an isolated pair of neutral Nb and Tl atoms (lowest electronic state found, relative to the separate atoms) was studied in scalar-relativistic r2SCAN (remark: not checked against measurements; lacks spin-orbit coupling, which matters here), where its interaction energy (1.1 Å apart) equals 182.1 eV, its interaction energy (1.2 Å apart) equals 120.5 eV, its interaction energy (1.3 Å apart) equals 81.01 eV, its interaction energy (1.4 Å apart) equals 54.64 eV, its interaction energy (1.5 Å apart) equals 36.86 eV and its interaction energy (1.6 Å apart) equals 24.77 eV.
anatase TiO2 with 2 Al for Ti and 1 O vacancy in 16 formula units (lowest arrangement found, stress-free, space group P2/m, the ideal anatase cell's axes a ≤ b, single domain at 0 K and fixed strain) was studied in DFT (PBEsol) (remark: the same calculation in r2SCAN+rVV10 missed its lab check), where its permittivity between fields of ±1 MV/cm (along b) equals 56.1, its polarization induced by 1 MV/cm (along b) equals 4.88 μC/cm² and its energy density stored at 1 MV/cm (along b) equals 2.42 J/cm³.
the 1st TS for Si-Sn cleavage with HF2⁻(aq) as the etching species and the SiH3-SnH3 cluster standing in for SiGeSn (3 further explicit waters, etchant at 1 mol/L, associative path; at this point: Si-F forms) was studied in B3LYP-D4/C-PCM, where its Si-Sn distance (bond to the leaving group) equals 2.637 Å, its magnitude of the imaginary frequency equals 135 cm-1, its Si-F distance (forming bond) equals 2.256 Å and its angle between the forming bond and the bond to the leaving group equals 179 degrees.
Cu_i in α-Al2O3 (charge 0, spin 1/2, about C1 symmetry, nucleus: Cu with 6 O at 2.01 to 2.35 Å and 2 Al at 2.12 to 2.28 Å, part of the defect, 2.12 Å from the atom with the most spin) was studied in PBEsol on HSE06 geometries (remark: transition-metal guests' couplings missed their lab check; this charge is never the stable one), where its isotropic ⁶³Cu hyperfine coupling a equals 2476 MHz and its axial ⁶³Cu hyperfine coupling b (A∥ = a + 2b) equals 42.8 MHz.
a Si dangling bond (backed by three Si) near the interface of HfO2/SiO2 on Si(001) (0.4 Å into the Si from interface 1, the upper (001) face of Si against SiO2, total charge +1, reaction: Si-H → bare Si + H in a nearby bond) was studied in r2SCAN meta-GGA (remark: one path at one site in one model; the products have a lower arrangement; only H's modes are counted; the same calculation in HSE06 missed its lab check), where its zero-point correction to the forward barrier (with hydrogen) equals -0.065 eV, its zero-point correction to the forward barrier (with deuterium) equals -0.046 eV, its zero-point correction to the reverse barrier (with hydrogen) equals -0.076 eV, its zero-point correction to the reverse barrier (with deuterium) equals -0.053 eV, its zero-point correction to the reaction energy (with hydrogen) equals 0.011 eV and its zero-point correction to the reaction energy (with deuterium) equals 0.008 eV.
an isolated B⁰–Lu⁰ atom pair (lowest electronic state found, spin-unrestricted) was studied in scalar-relativistic r2SCAN, where its expectation value of S² (1 Å apart) equals 0.00, its expectation value of S² (1.1 Å apart) equals 0.00, its expectation value of S² (1.2 Å apart) equals 0.00, its expectation value of S² (1.3 Å apart) equals 0.00, its expectation value of S² (1.4 Å apart) equals 0.00 and its expectation value of S² (1.5 Å apart) equals 0.00.
Within HSE06 hybrid DFT, N_As-V_Ga in GaAs (charge -1, spin 1, about Cs symmetry, nucleus: Ga with 4 As at 2.44 to 2.47 Å, 2.44 Å from the atom with the most spin, mean of 2 alike) is found to have a net spin on the atom (in its Voronoi cell) of 0.012 electrons, a net s spin on the atom (in its PAW sphere) of -0.003 electrons, a net p spin on the atom (in its PAW sphere) of 0.003 electrons and a net d spin on the atom (in its PAW sphere) of 0.007 electrons.
Within scalar-relativistic r2SCAN, an isolated pair of neutral Cu atoms (lowest electronic state found, spin-unrestricted) is found to have an expectation value of S² (1.2 Å apart) of 0.52, an expectation value of S² (1.3 Å apart) of 0.09, an expectation value of S² (1.4 Å apart) of 0.00, an expectation value of S² (1.5 Å apart) of 0.00, an expectation value of S² (1.6 Å apart) of 0.00 and an expectation value of S² (1.8 Å apart) of 0.00.
the second transition state in the aqueous cleavage of the Si-C bond of SiF3-CH(SiH3)2 (a cluster model of SiC or SiCO) by HF (3 further explicit waters, etchant at 1 mol/L, associative path; at this point: Si-O forms, Si-C breaks and 2 H transfers) was studied in B3LYP-D4/C-PCM, where its Si-C distance (bond to the leaving group) equals 2.004 Å, its magnitude of the imaginary frequency equals 1079 cm-1, its Si-O distance (forming bond) equals 3.092 Å and its angle between the forming bond and the bond to the leaving group equals 58 degrees.
The reaction Ge-H* + SiMe3(NMe2) → Ge-SiMe3* + HNMe2 (SiMe3(NMe2) = (dimethylamino)trimethylsilane) on H-passivated Ge(100)-2×1 with each dimer atom bonded to one H (1.28 nm² cell, gas at 10 Pa) was studied in transition-state theory on r2SCAN+rVV10 (remark: this method missed its lab check on sticking probabilities), where its log10 of the net rate per site in s⁻¹, ignoring competing reactions (150 °C) equals -9.0, its log10 of the net rate per site in s⁻¹, ignoring competing reactions (250 °C) equals -7.6, its log10 of the net rate per site in s⁻¹, ignoring competing reactions (350 °C) equals -6.7 and its log10 of the net rate per site in s⁻¹, ignoring competing reactions (450 °C) equals -6.0.
Within ωB97M-V//r2SCAN+rVV10, the reaction HfI3* + F* + HI(g) → HfI4* + HF(g) at a top Hf atom (originally bonded to 6 F) on (100) HfF4 (1.52 nm² cell) (remark: not checked against measurements) is found to have a reaction energy of the ligand's uptake of 1.30 eV.
The reaction Ru(acac)2(CO)2 → C12H13O6Ru* + H* (by C-H scission; Ru(acac)2(CO)2 = bis(acetylacetonato)dicarbonylruthenium) on bare W(110) (1.48 nm² cell) was studied in RPBE//r2SCAN+rVV10 (remark: not checked against measurements), where its reaction energy (from the separated reactants to the adsorbed products) equals -1.23 eV.